With DFT (r2SCAN), we obtain for Na₂H(OH) in Cm a rigidity modulus of 21.6 GPa and a tensile modulus of 52.4 GPa.
With hybrid DFT (HSE06), we obtain for Rb2LiLaF6 in Fm-3m a computed electronic band gap of 8.67 eV.
Calculations on Ba₂ZnMoO₆ in P4/mmm with hybrid DFT (HSE06) yield a magnetic moment of 0.00 μB/atom.
Calculations on PaBO₄ in I4₁/amd with DFT (r2SCAN) yield an E_f of -3.29 eV/atom.
With DFT (r2SCAN), we obtain for LiCeGe in P-62m (remark: the magnetic order is undecided) a highest magnetic moment on any atom of 1.01 μ_B, a spontaneous magnetization of 0.00 T, an absolute DOS spin polarization at E_F of 0.0 % and a ferromagnetic stabilization energy relative to the lowest competing magnetic order of -3 meV per magnetic atom.
Calculations on LiAlAs₂O₇ in C2 with r2SCAN+rVV10 yield an E_f of -2.03 eV/atom.
Calculations on CsK₂CuSi₄ in Ama2 with DFT (r2SCAN) yield an average volume per atom of 31.9 Å^3/atom.
With r2SCAN+rVV10, we obtain for SnS2 in Pnnm a magnetic moment of 0.00 μB/atom.
Calculations on TbAgSe₂ in P2₁2₁2₁ with hybrid DFT (HSE06) (remark: 4f levels left out) yield a computed electronic band gap of 2.00 eV.
Calculations on potassium hexafluorovanadate(V) (KVF₆) in R-3 with hybrid DFT (HSE06) yield a computed electronic band gap of 5.05 eV.
With DFT (r2SCAN), we obtain for Y3C5 in Cmmm an E_f of -0.13 eV/atom.
With G0W0@r2SCAN, we obtain for ordered K₂Mg₀.₅Zn₀.₅O₂ in Pbam (start: r²SCAN) a smallest vertical quasi-particle gap at the G₀W₀ level with an r²SCAN reference of 4.89 eV and a r2SCAN-based G0W0 direct–fundamental gap difference of 0.03 eV.
With r2SCAN+rVV10, we obtain for SrAl₂As₂ in R-3m a m*_DOS,e of 1.27 m_e, a lightest principal electron mass of 0.24 m_e, a largest principal value of the conduction-band effective mass tensor of 1.80 m_e, an energy separation to the next conduction band at the CBM of 0.63 eV, a density of states effective mass of holes m_dh of 0.27 m_e and a smallest principal effective mass of holes of 0.09 m_e.
Calculations on RbICl2 in Pnma with r2SCAN+rVV10 yield a calculated density of 3.64 g/cm3, an energy above the convex hull of competing phases of -38 meV per atom and an atomisation energy per atom of 2.56 eV/atom.
Calculations on LiClF₂ in C2/m with r2SCAN+rVV10 yield an energy above the convex hull of competing phases of 94 meV per atom.
With r2SCAN+rVV10, we obtain for Nb₅Se₄ in I4/m an E_f of -0.82 eV/atom.